a parallel bilayer of CdI2-type ZnCl2 on H-MoTe2 midway between AbA BcA and AbA CaB stacking (sites lettered from the bottom, anions in capitals, strained to a common lattice) was studied in optB86b-vdW (remark: not checked against measurements; sensitive to the choice of valence shells), where its E$_{rel}$ (reference: AbA BcA stacking) equals 15.19 meV per unit cell and its perpendicular distance between facing atomic planes of neighbouring layers equals 3.479 Å. Within rev-vdW-DF2, a parallel bilayer of MgCl2 on H-MoTe2 in AbA AbC stacking (sites lettered from the bottom, anions in capitals, strained to a common lattice) (remark: not checked against measurements; sensitive to the choice of valence shells) is found to have an E$_{rel}$ (reference: AbA BcA stacking) of 49.29 meV per unit cell and a perpendicular distance between facing atomic planes of neighbouring layers of 3.919 Å. a parallel bilayer of HfS2 on H-MoTe2 in AbA AbC stacking (sites lettered from the bottom, anions in capitals, strained to a common lattice) was studied in HSE06-D3(BJ) on r2SCAN+rVV10 geometries (remark: not checked against measurements; sensitive to the layer spacing, which this method didn't relax), where its E$_{rel}$ (reference: AbA BcA stacking) equals 134.40 meV per unit cell. a bilayer of PtSSe (S-Pt-Se from the bottom) on H-MoTe2 with its upper layer shifted 5/12 of the cell's long diagonal from AbA AbC stacking (sites lettered from the bottom, anions in capitals, strained to a common lattice, AbA BcA is at 1/3) was studied in r2SCAN+rVV10 (remark: not checked against measurements), where its E$_{rel}$ (reference: AbA BcA stacking) equals 17.21 meV per unit cell, its perpendicular distance between facing atomic planes of neighbouring layers equals 3.203 Å and its potential step (top vacuum minus bottom vacuum) equals 336.0 mV.